| Compound | Method | Remark | Valence offset (film less substrate) [eV] | Conduction offset (film less substrate) [eV] |
|---|---|---|---|---|
| MgO(100) grown on KHoS2(0001), fit 2 | r2SCAN+rVV10 with HSE06 band edges | 4f levels left out | -3.79 | -0.277 |
| Fm-3m KCl(110) on C2/c Lu2SiO5(10-1) | r2SCAN+rVV10 with HSE06 band edges | - | -0.417 | -0.339 |
| hexagonal BN(0001) grown on MgTe(10-10) | r2SCAN+rVV10 with HSE06 band edges | - | -1.27 | 1.13 |
| MgF2(110) grown on trigonal Pr2O3(0001) | r2SCAN+rVV10 with HSE06 band edges | 4f levels left out | -4.00 | 0.431 |
| Lu2SiO5(20-1) grown on CuGaS2(110) | r2SCAN+rVV10 with HSE06 band edges | - | -2.81 | 1.52 |
| MgF2(100) grown on tetragonal BaTiO3(100) | r2SCAN+rVV10 with HSE06 band edges | - | -3.53 | 2.81 |
| CaF2(111) grown on Ba3Nb2O8(0001) | r2SCAN+rVV10 with HSE06 band edges | - | -2.85 | 0.448 |
| ZnF2(100) grown on AlInP2(112) [zincblende (110)] | r2SCAN+rVV10 with HSE06 band edges | - | -4.73 | -0.766 |
| CaGeN2(110) grown on CaMoO4(001) | r2SCAN+rVV10 with HSE06 band edges | - | 1.89 | 1.08 |
| trigonal SiO2(10-10) grown on SeO2(100) | r2SCAN+rVV10 with HSE06 band edges | - | -2.13 | 0.714 |
| CaF2(111) grown on Er2O2Se(0001) | r2SCAN+rVV10 with HSE06 band edges | 4f levels left out | -5.14 | 1.38 |
| Pnma YAlO3(100) on Fd-3m La2Hf2O7(110), fit 2 | r2SCAN+rVV10 with HSE06 band edges | - | -0.858 | 0.594 |
| AlN(11-20) grown on tetragonal HfO2(100) | r2SCAN+rVV10 with HSE06 band edges | - | 1.35 | 0.691 |
| CaF2(111) grown on RbLaO2(0001) | r2SCAN+rVV10 with HSE06 band edges | - | -7.30 | -2.55 |
| P-31m CaSb2O6(10-12) on P43212 ZnP2(001) | r2SCAN+rVV10 with HSE06 band edges | - | -3.00 | -0.320 |
| GaAs(111)B grown on rhombohedral InSe(0001) | r2SCAN+rVV10 with HSE06 band edges | - | 1.35 | 1.54 |
| MgBr2(0001) grown on Hf2N2S(01-11) | r2SCAN+rVV10 with HSE06 band edges | - | -2.69 | 1.02 |
| HgCdTe2(100) [zincblende (110)] grown on Sc2Te3(001) | r2SCAN+rVV10 with HSE06 band edges | - | -0.641 | -0.537 |
| CdF2(111) grown on La3TaO7(110) | r2SCAN+rVV10 with HSE06 band edges | - | -2.21 | -1.91 |
| Sr2Sn(001) grown on ilmenite-type CaSnO3(10-14) | r2SCAN+rVV10 with HSE06 band edges | - | 4.47 | 0.196 |
| rhombohedral BaTiO3(11-20) grown on LaTaO4(100) | r2SCAN+rVV10 with HSE06 band edges | - | 0.0684 | -1.26 |
| InSe(0001) (P-6m2) grown on Ag2BaGeS4(100) | r2SCAN+rVV10 with HSE06 band edges | - | -0.244 | -0.769 |
| Na3Sb(0001) grown on CaCN2(01-12) | r2SCAN+rVV10 with HSE06 band edges | - | 2.13 | -1.84 |
| F-43m CdS(110) on P21/c Ca3WO6(10-1) | r2SCAN+rVV10 with HSE06 band edges | - | 1.29 | -1.22 |
| NaCl(110) grown on InN(11-20), fit 2 | r2SCAN+rVV10 with HSE06 band edges | - | -3.02 | 2.98 |
| Fm-3m CaO(100) on P-1 HfZrO4(101) [baddeleyite (-101)] | r2SCAN+rVV10 with HSE06 band edges | - | 0.314 | 0.258 |
| Ba2ZrO4(001) grown on SrTiO3(100) | r2SCAN+rVV10 with HSE06 band edges | - | -0.119 | 1.16 |
| hexagonal CdS(11-20) grown on Ba2ZrS4(001) | r2SCAN+rVV10 with HSE06 band edges | - | 0.279 | 1.11 |
| Fm-3m Xe(110) on Pnma Ca2Si(011) | r2SCAN+rVV10 with HSE06 band edges | - | -5.95 | 0.343 |
| InN(11-20) grown on LiH(100) | r2SCAN+rVV10 with HSE06 band edges | - | 0.199 | -3.08 |
| ScNiBi(110) grown on tetragonal HfO2(100) | r2SCAN+rVV10 with HSE06 band edges | - | 5.06 | -1.04 |
| Fm-3m KCl(100) on Fm-3m Na2S(110) | r2SCAN+rVV10 with HSE06 band edges | - | -2.43 | 0.577 |